formula, symmetry, case, theory, remark, result
amorphous In-Ga oxide (In:Ga = 3:1), -, "O atom (bonded to 2 In and 1 Ga; to 3 In and 1 Ga without the defect; 2.52 Å from the defect) at an O vacancy with one H 3.7 Å away (charge -1; as H on metal; the missing O was bonded to 2 In and 1 Ga; the metals nearest to the vacant site are In at 2.0 Å, In at 2.0 Å, In at 3.4 Å, In at 3.4 Å and In at 3.5 Å)", LAK on r²SCAN geometries, "such values missed their lab check; a learned potential made the glass; metals trap two of the electrons, and in HSE06 such forms are almost never as stable as charge +1", NQCC C_Q for ¹⁷O 3.24 MHz
clean GaAs(110), -, "O atom (bonded to O, and to 2 Ga of the surface) of intact adsorbed O2, adsorbate coverage of 0.74 per nm²", r²SCAN ΔSCF on r²SCAN+rVV10 geometries, "its lab check passed, but had no case like this; a bond of the surface opens; less sure, as electrons probably drifted into a level that the hole pulls down", "O 1s binding energy (referenced to the vacuum level of the adsorbate-free surface, calibrated to one measured line) 536.60 eV"
isolated Co adatom at the A step of stepped Re(0001) (square microfacet), -, -, transition-state theory on PBEsol with r²SCAN+rVV10's prefactor, "the same calculation in r2SCAN+rVV10 missed its lab check on barriers; functionals disagree on its spin; the prefactor is assumed, and may be tenfold off", push-out rate per path for descending the step at 25 °C 0.34 s⁻¹; push-out rate per path for descending the step at 100 °C 140 s⁻¹; push-out rate per path for descending the step at 250 °C 130000 s⁻¹; push-out rate per path for descending the step at 400 °C 5.6e+06 s⁻¹
amorphous Si3N4 with 4.3 NH2 and 4.3 NH per nm², -, "etch step (*N)SiF3 + HCl(g) → *NH + SiClF3(g) (HCl breaking the last Si-N back bond; once the site has reacted with 2 HF; the site also has a dative bond to *NH2), at the Si that starts bonded to F at 1.61, F at 1.61, F at 1.63, N at 1.73 and N at 2.15 Å, whose 1.73 Å bond breaks, 1.16 nm² cell", HSE06-D3(BJ)//r²SCAN+rVV10, "its edge-sharing tetrahedra may be unusually reactive; one patch of a glass that a learned potential made; one site of one small amorphous model; the surface is metastable, as it has a lower form", "computed band gap E_g of the thin slab after reaction (surface states included, any gas-phase product removed) 4.46 eV; top of the slab's occupied states relative to vacuum at the end of the step, with any evolved gas removed -5.29 eV; bottom of the slab's unoccupied states relative to vacuum at the end of the step, with any evolved gas removed -0.83 eV"
wurtzite GaN, P63mc, "Fe on Ga's site next to S on N's site, charge 0, spin 2, about Cs symmetry, nucleus: S with 3 Ga at 2.23 to 2.24 Å and 1 Fe at 2.29 Å, part of the defect, 2.29 Å from the atom with the most spin", r²SCAN on HSE06 geometries, -, ³³S nuclear quadrupole coupling constant 5.48 MHz; integrated spin magnetization in the atom's Voronoi volume 0.066 electrons
"HfO₂(001) (monoclinic, hydroxylated, 7.6 bridging OH/nm²)", -, "band of the O-H stretch of OH bonded to two Hf (one mode per cell) at the reacting site after the step O-H* + MoO2Cl2 → O-MoO2Cl* + HCl, lateral cell size 1.1 nm²", r²SCAN+rVV10, the product may have lower forms, average interatomic distance in the bonds that stretch 0.960 Å; Cartesian harmonic force constant k coupling the two atoms along their bond 50.6 eV/Å²
"terbium-doped HfO₂ in the polar Pca2_1 phase, Tb on 12.5% of cation sites with compensating V_O on 3.12% of O sites", -, "stress-free cell, one SQS of composition Hf₂₈Tb₄O₆₂, uniform +P to -P reversal, polar ↔ spacer layers", DFT-PBEsol, not checked against measurements, "ferroelectric switching barrier 47.3 meV per formula unit; energy of the polarization-reversed state with respect to the starting state, for a fixed dopant arrangement 42.7 meV per formula unit; spontaneous polarisation along c, taken as half the switched charge 42.4 μC/cm2"
zinc at the coincidence interface joining Mo(110) to a graphene bilayer, -, "1.12 nm² per solute atom, 16:22 coincidence of surface unit cells, 6.2° in-plane rotation, strain in graphene of -0.1% and -2.6%", r²SCAN+rVV10, "the same calculation in r2SCAN missed its lab check; an idealized interface, with no sites tried inside the graphene", "Rice-Wang embrittlement energy per solute atom, signed negative for embrittlers and positive for cohesion enhancers, solute ending up on the Mo fracture surface -0.15 eV; change in the Griffith work of interfacial separation due to the solute (solute on the Mo fracture surface) -0.02 J/m^2"
protonolysis reaction HfF₃I(g) + HI(g) → HfF₂I₂(g) + HF(g), -, -, PW6B95-D3(BJ)//ωB97X-D3(BJ), the same calculation in ωB97M-V missed its lab check on activation energies; the saddle lies below the separated products, enthalpy barrier at 298 K with respect to the free reactants on the singlet potential energy surface 31.7 kJ/mol
reaction of HF with Si(OH)₃–OSi(OH)₃ (model compound for SiO₂) that cleaves the Si–O linkage in aqueous solution, -, "2 added explicit waters, c(etchant) = 1 mol/L, along the associative path", ωB97M-V/SMD//B3LYP-D4, this method missed its lab check, Gibbs energy of activation at 25 °C taken as the largest increase from the reactants or any preceding minimum 57.1 kJ/mol; log10(k_Eyring/s⁻¹) per bond at 25 °C with 1 mol/L etchant 2.8; decimal logarithm of the second-order Eyring rate coefficient per bond in dm³ mol⁻¹ s⁻¹ at 25 °C and infinite dilution 2.8
gaseous BMe(AsH3), -, name: (arsine)(methyl)boron, binary-encounter-Bethe (BEB) theory on G0W0 levels//ωB97X-D3(BJ), this method missed its lab check; a ground state's spin is unsure, maximum total electron-impact ionization cross section 11.5 Å²
Sn substituting for Rh at the Σ5 (310)[001] symmetric tilt grain boundary in CsCl-type RhAl, -, "substituting on the most open Rh site, one solute atom per 0.84 nm²", DFT-r2SCAN, not checked against measurements, E_seg relative to a substitutional site in bulk RhAl (negative if bound) -2.64 eV